Calculated properties

Crystal	Method	Energy relative to the starting structure [eV]
Si: silicon with 2 C and 1 O added, and 2 Si removed, structure 5504a5	PBEsol	-0.55